Ga<sub>2</sub>O<sub>3</sub> in the amorphous state, Ga atom (bonded to 5 O; 3.51 Å from the defect) at interstitial H (charge +1; as a hydroxyl; nearest metals Ga at 2.4 Å, Ga at 2.5 Å, Ga at 2.5 Å, Ga at 2.6 Å and Ga at 3.0 Å)
functional: LAK on r2SCAN geometries
remark: such values missed their lab check; a learned potential made the glass
⁷¹Ga QCC (C_Q): -22.4 MHz

a-InGaO (In:Ga = 1:2), Ga atom (bonded to 5 O; 3.25 Å from the defect) at interstitial H (charge +1; as a hydroxyl; nearest metals Ga at 2.2 Å, Ga at 2.4 Å, Ga at 2.5 Å, In at 2.9 Å and Ga at 3.3 Å)
functional: HSE06 on r2SCAN geometries
remark: such values missed their lab check; a learned potential made the glass
⁷¹Ga QCC (C_Q): -14.0 MHz

amorphous In-Ga-Zn-O (In:Ga:Zn = 2:1:3), Ga atom (bonded to 4 O at 1.81 to 1.86 Å), defect-free quenched configuration #7
functional: LAK on r2SCAN geometries
remark: such values missed their lab check; a learned potential made the glass
⁷¹Ga QCC (C_Q): 9.8 MHz

amorphous In-Ga-Zn-O (In:Ga:Zn = 2:3:1), Ga atom (bonded to 4 O; 3.74 Å from the defect) at an O vacancy (charge +2; the missing O was bonded to 1 In and 2 Ga; nearest metals Ga at 2.0 Å, In at 2.0 Å, Ga at 3.0 Å, Ga at 3.1 Å and Ga at 3.5 Å)
functional: r2SCAN
remark: such values missed their lab check; a learned potential made the glass
⁷¹Ga QCC (C_Q): -18.8 MHz
EFG tensor asymmetry: 0.45

amorphous In-Ga-Zn-O (In:Ga:Zn = 1:1:2), Ga atom (with a share of the trapped electrons; neighbours O at 1.85, 1.90 and 1.92 Å; nearest metal Zn at 2.57 Å; 1.43 Å from the defect) at an O vacancy (charge 0; the missing O was bonded to 1 Ga and 3 Zn; nearest metals Ga at 1.4 Å, Zn at 1.7 Å, Zn at 1.7 Å, Zn at 2.3 Å and Zn at 3.3 Å)
functional: HSE06 on r2SCAN geometries
remark: such values missed their lab check; a learned potential made the glass
⁷¹Ga QCC (C_Q): -16.0 MHz
EFG tensor asymmetry: 0.52

a-GaZnO (Ga:Zn = 5:1), Ga atom (bonded to 4 O at 1.82 to 1.86 Å), defect-free quenched configuration #7
functional: r2SCAN with semicore states
remark: such values missed their lab check; a learned potential made the glass
⁷¹Ga QCC (C_Q): -10.2 MHz

a-InGaO (In:Ga = 1:1), Ga atom (bonded to 5 O; to 4 O without the defect; 2.47 Å from the defect) at interstitial H (charge -1; as a hydroxyl; nearest metals In at 2.4 Å, Ga at 2.4 Å, Ga at 2.5 Å, Ga at 2.8 Å and Ga at 3.1 Å)
functional: r2SCAN
remark: such values missed their lab check; a learned potential made the glass; it may ionize in a larger cell; metals trap two of the electrons, and in HSE06 such forms are almost never as stable as charge +1
⁷¹Ga QCC (C_Q): -13.0 MHz
EFG tensor asymmetry: 0.37

InGaZnO<sub>4</sub> quenched into the amorphous state at 3 K ps⁻¹, Ga atom (with a share of the trapped electrons; neighbours O at 1.91, 1.93 and 1.97 Å; nearest metal Zn at 2.42 Å; 3.77 Å from the defect) at interstitial H (charge -1; as a hydroxyl; nearest metals Zn at 2.5 Å, In at 2.6 Å, In at 2.7 Å, In at 2.7 Å and In at 2.7 Å)
functional: HSE06 on r2SCAN geometries
remark: such values missed their lab check; a learned potential made the glass; metals trap two of the electrons, and in HSE06 such forms are almost never as stable as charge +1; includes a lasting rearrangement of the glass
⁷¹Ga QCC (C_Q): -25.0 MHz
EFG tensor asymmetry: 0.64

amorphous In-Ga-Zn-O (In:Ga:Zn = 3:2:1), Ga atom (bonded to 5 O; to 4 O without the defect; 2.67 Å from the defect) at an O vacancy (charge +2; the missing O was bonded to 1 In, 2 Ga and 1 Zn; nearest metals In at 2.3 Å, Zn at 2.4 Å, Ga at 2.6 Å, Ga at 2.7 Å and Ga at 3.1 Å)
functional: HSE06 on r2SCAN geometries
remark: such values missed their lab check; a learned potential made the glass
⁷¹Ga QCC (C_Q): 21.2 MHz

a-GaZnO (Ga:Zn = 2:1), Ga atom (bonded to 4 O; 3.85 Å from the defect) at an O vacancy (charge 0; the missing O was bonded to 3 Ga; nearest metals Ga at 1.3 Å, Ga at 1.8 Å, Ga at 2.9 Å, Zn at 3.4 Å and Ga at 3.5 Å)
functional: r2SCAN
remark: such values missed their lab check; a learned potential made the glass; includes a lasting rearrangement of the glass
⁷¹Ga QCC (C_Q): 21.2 MHz
EFG tensor asymmetry: 0.70

amorphous In-Ga oxide (In:Ga = 1:5), Ga atom (bonded to 4 O; 3.53 Å from the defect) at an O vacancy with two H 4.0 and 5.8 Å away (charge +2; as one H on metal and a hydroxyl; the missing O was bonded to 3 Ga; the metals nearest to the vacant site are Ga at 2.1 Å, Ga at 2.2 Å, Ga at 2.6 Å, Ga at 2.8 Å and Ga at 3.0 Å)
functional: HSE06 on r2SCAN geometries
remark: such values missed their lab check; a learned potential made the glass; includes a lasting rearrangement of the glass; the sign means little, as η is near 1
⁷¹Ga QCC (C_Q): 20.7 MHz

amorphous In-Ga-Zn oxide (In:Ga:Zn = 1:2:1), Ga atom (bonded to 4 O; 3.70 Å from the defect) at interstitial H (charge -1; as H on metal; nearest metals Zn at 1.6 Å, Zn at 1.8 Å, Zn at 2.9 Å, In at 3.3 Å and Ga at 3.5 Å)
functional: LAK on r2SCAN geometries
remark: such values missed their lab check; a learned potential made the glass; usually not the lowest form at this charge; includes a lasting rearrangement of the glass
⁷¹Ga QCC (C_Q): -9.5 MHz

a-GaZnO (Ga:Zn = 1:1), Ga atom (bonded to 4 O; 3.83 Å from the defect) at an O vacancy holding one H (charge -1; as H on metal; the missing O was bonded to 1 Ga and 3 Zn; nearest metals Zn at 1.7 Å, Ga at 1.7 Å, Zn at 1.8 Å, Zn at 2.1 Å and Zn at 3.7 Å)
functional: LAK on r2SCAN geometries
remark: such values missed their lab check; a learned potential made the glass; it may ionize in a larger cell; metals trap two of the electrons
⁷¹Ga QCC (C_Q): -17.8 MHz

a-GaZnO (Ga:Zn = 1:2), Ga atom (bonded to 4 O at 1.81 to 1.88 Å), defect-free quenched configuration #7
functional: r2SCAN with semicore states
remark: such values missed their lab check; a learned potential made the glass
⁷¹Ga QCC (C_Q): -15.5 MHz

amorphous In-Ga-Zn-O (In:Ga:Zn = 1:4:1), Ga atom (bonded to 4 O; 2.40 Å from the defect) at an O vacancy holding two H (charge 0; as two H on metals; the missing O was bonded to 1 In, 1 Ga and 1 Zn; nearest metals Ga at 1.7 Å, Zn at 2.1 Å, In at 2.3 Å, Ga at 3.3 Å and Ga at 3.7 Å)
functional: HSE06 on r2SCAN geometries
remark: such values missed their lab check; a learned potential made the glass
⁷¹Ga QCC (C_Q): 12.1 MHz

a-InGaO (In:Ga = 2:1), Ga atom (neighbours O at 1.82, 1.86 and 1.94 Å; H at 1.66 Å; nearest metal In at 3.16 Å; 1.66 Å from the defect) at an O vacancy holding one H (charge +1; as H on metal; the missing O was bonded to 2 In and 1 Ga; nearest metals Ga at 1.9 Å, In at 2.1 Å, In at 2.4 Å, Ga at 3.0 Å and In at 3.1 Å)
functional: r2SCAN
remark: such values missed their lab check; a learned potential made the glass
⁷¹Ga QCC (C_Q): 23.9 MHz
EFG tensor asymmetry: 0.61

amorphous In-Ga-Zn-O (In:Ga:Zn = 1:3:2), Ga atom (bonded to 4 O at 1.79 to 1.88 Å), defect-free quenched configuration #6
functional: r2SCAN with semicore states
remark: such values missed their lab check; a learned potential made the glass
⁷¹Ga QCC (C_Q): 20.5 MHz